ωB97M-V/SMD//B3LYP-D4 gives the first transition state in the aqueous cleavage of the Si-N bond of Si(NHSiH3)F2-NHSiH3 (a cluster model of silicon nitride) by water (helped by H3PO4) (3 further explicit waters, etchant at 1 mol/L, associative path; at this point: Si-O forms) a bond order (Wiberg) of the Si–N linkage to the departing fragment of 0.79, an IAO net charge q(Si) of the central atom of 1.91 e, an intrinsic atomic orbital (IAO) charge of the departing nitrogen of -1.18 e and a WBI of the forming Si–O bond of 0.16. harmonic transition-state theory on rev-vdW-DF2 predicts that Cp–SiH₂ bond cleavage in adsorbed cyclo[CH(SiH₂)CHCHCHCH] on Si-terminated tetragonal MoSi₂(112) (both fragments adsorbed) (remark: this method missed its lab check on barriers; the surface itself rearranges; no saddle, as the path falls straight to the products) has a log10(k_f/s⁻¹) at 200 °C of 4.4, a log10(k_f/s⁻¹) at 300 °C of 6.3, a log10(k_f/s⁻¹) at 400 °C of 7.7 and a log10 of the reverse rate constant in s⁻¹ at 300 °C, per site at unit coverages of 7.9. CCSD(T)//ωB97X-D3(BJ) predicts that the gas-phase dissociative ionization e⁻ + GeF2Br2 → GeFBr2 + F⁺ + 2 e⁻ (remark: not checked against measurements) has a thermochemical threshold at 0 K of 22.52 eV. r2SCAN with semicore states predicts that an O atom (bonded to 1 In and 2 Ga at 1.83 to 2.24 Å) in amorphous InGaZnO4 (defect-free, quenched sample 1) (remark: such values missed their lab check; a learned potential made the glass) has a NQCC C_Q for ¹⁷O of 5.64 MHz.